DFT results

Os (P63/mmc), Re migration by the vacancy mechanism, on Os's site, paired with a vacancy of Os | DFT (r2SCAN) | Bader charge on Re in the most stable configuration: 0.50 e | local magnetic moment on Re in the most stable configuration: 0 μ_B | relaxation volume Ω_rel of the lowest-energy state: -3.6 Å³ | minimum Re-Os distance in the ground state: 2.67 Å
molybdenum (Im-3m), cleavage fracture on a (100) plane decorated with Re_Mo substitutional defects, 1 Re per 4 primitive in-plane unit cells (planar density 2.52 × 10¹⁴ cm⁻²), electrically neutral cell, fracture plane between layers 1.58 Å apart, Re inside the crystal before fracture | DFT (r2SCAN) (remark: r2SCAN probably overstates the clean faces' magnetism) | q_Bader(Re): -0.81 e | minimum Re-Mo distance: 2.727 Å | elongation along the sheet normal: -0.01 Å
dipalladium silicide (P-62m), Re substituting for Pd, most stable of the symmetry-inequivalent sites | DFT (r2SCAN) | q_Bader(Re): -0.14 e | μ(Re): 0 μ_B | relaxation volume: 2.3 Å³ | minimum Re-Si distance: 2.48 Å | minimum Re-Pd distance: 2.87 Å
excess Re atom in non-crystalline TaB2, relaxation started from the biggest holes in the network, averaged over sites | DFT (r2SCAN) (remark: a learned potential made the glass) | Bader effective charge of Re at the easiest hop's saddle, positive for electron loss: -0.11 e | Bader volume of Re at the transition state of the easiest hop: 15.4 Å³ | Re magmom at the transition state of the easiest hop: 0 μ_B | nearest-neighbor distance of Re at the saddle point of the lowest-barrier hop: 2.07 Å
nickel disilicide (Fm-3m), Re substituting for Ni | DFT (r2SCAN) | q_Bader(Re): -1.17 e | μ(Re): 0 μ_B | minimum Re-Si distance: 2.41 Å
substitutional Re on the Ru site in amorphous Ru70Ta30, average over sites | DFT (r2SCAN) (remark: a learned potential made the glass) | QTAIM charge of Re: -0.17 e | Bader atomic volume of Re: 15.9 Å³ | Re magmom: 0 μ_B | minimum interatomic distance to Re: 2.50 Å
Ta4N5 (I4/m), Re substituting for Ta | DFT (r2SCAN) | q_Bader(Re): 1.33 e | μ(Re): 0 μ_B | relaxation volume: -1.1 Å³ | minimum Re-N distance: 2.12 Å | minimum Re-Ta distance: 2.72 Å
excess Re atom in non-crystalline Ta40W35Si25, relaxation started from the biggest holes in the network, averaged over sites | DFT (r2SCAN) (remark: a learned potential made the glass) | Bader effective charge of Re at the easiest hop's saddle, positive for electron loss: -1.07 e | Bader volume of Re at the transition state of the easiest hop: 19.4 Å³ | Re magmom at the transition state of the easiest hop: 0 μ_B | nearest-neighbor distance of Re at the saddle point of the lowest-barrier hop: 2.42 Å
Nb4N3 (I4/mmm), Re migration by the interstitial mechanism | DFT (r2SCAN) | Bader charge on Re in the most stable configuration: -0.49 e | local magnetic moment on Re in the most stable configuration: 0 μ_B | relaxation volume Ω_rel of the lowest-energy state: 18.4 Å³ | minimum Re-N distance in the ground state: 2.30 Å | minimum Re-Nb distance in the ground state: 2.36 Å
ZrSi2 (Cmcm), interstitial Re | DFT (r2SCAN) | q_Bader(Re): -1.79 e | μ(Re): 0 μ_B | relaxation volume: 21.3 Å³ | minimum Re-Si distance: 2.32 Å | minimum Re-Zr distance: 2.92 Å
one Re atom on free-standing monolayer 1H-WS2 with two neighbouring S vacancies in the upper face, where it lands from above | r²SCAN+rVV10 | QTAIM charge of Re: 0.09 e | Hirshfeld moment on Re: 2.32 μ_B | net spin magnetization: 3 μ_B | shortest Re-W distance: 2.52 Å